| formula | symmetry | method | remark | result |
|---|---|---|---|---|
| HfCo4Si2 | P42/mnm | r2SCAN | - | average volume of hafnium atoms by Bader partitioning 13.1 Å3; average volume of cobalt atoms by Bader partitioning 11.7 Å3; average volume of silicon atoms by Bader partitioning 13.7 Å3 |
| Cu5PS4Cl2 | No. 38 | r2SCAN | - | average partial charge on copper by Bader partitioning 0.60 e; average partial charge on phosphorus by Bader partitioning 1.22 e; average partial charge on sulfur by Bader partitioning -0.73 e; average partial charge on chlorine by Bader partitioning -0.65 e |
| Mg5HfAu6 | No. 71 | r2SCAN | - | volume per atom 18 Å3/atom |
| Rb3Ac3PuS8 | No. 166 | r2SCAN+rVV10 | - | electron DOS effective mass 8.4 m₀; effective density of states for electrons at room temperature 6.1e+20 cm^-3; separation between the lowest conduction band and the next one of the same spin 0.10 eV; energy separation to the opposite-spin conduction band minimum 1.14 eV; effective mass of holes 1.6 m₀; hole DOS mass m_dh 1.7 m₀ |
| MgGaF5 | No. 20 | r2SCAN | - | electric field gradient V_zz at Mg -0.69 ×10²¹ V/m²; (V_xx − V_yy)/V_zz at the Mg site 0.73; magnitude of C_Q(Mg) 3.33 MHz; highest ν_NQR(Mg) 0.921 MHz; electric field gradient V_zz at Ga -5.95 ×10²¹ V/m²; (V_xx − V_yy)/V_zz at the Ga site 0.24 |
| Mg3Ag3Al2 | No. 71 | r2SCAN | - | imaginary dielectric function ε_2 (interband only) at 0.5 eV 104; imaginary dielectric function ε_2 (interband only) at 0.75 eV 65; imaginary dielectric function ε_2 (interband only) at 1 eV 46; imaginary dielectric function ε_2 (interband only) at 1.25 eV 40; imaginary dielectric function ε_2 (interband only) at 1.5 eV 37; imaginary dielectric function ε_2 (interband only) at 2 eV 19 |
| RbPrBeF6 | No. 11 | HSE06 | 4f levels left out | calculated direct gap E_g^dir 9.62 eV |
| Cs2NpBr4F2 | C2/m | r2SCAN+U | - | Cs 5p PDOS per atom integrated over occupied states 6.0; mean energy of the filled cesium 5p states measured from the valence band edge -6.85 eV; Np 6d PDOS per atom integrated over occupied states 1.5; mean energy of the filled neptunium 6d states measured from the valence band edge -2.85 eV; Np 5f PDOS per atom integrated over occupied states 3.7; mean energy of the filled neptunium 5f states measured from the valence band edge -1.05 eV |